Compound	Symmetry	Case	Theory	Remark	Maximum stable charge state [e]	q<sub>min</sub> (lowest stable charge state) [e]
Aurivillius-phase SrBi2Ta2O9	Cmc21	Al on Sr's site	r²SCAN with HSE06 band edges	a further charge may be stable; this method missed its lab check	1	0.00
monoclinic Al<sub>7</sub>N<sub>8</sub>Sc	Cm	Mn<sub>i</sub> center, alloy with an ordered atomic arrangement	r²SCAN with HSE06 band edges	a lower state may be missing	4	-1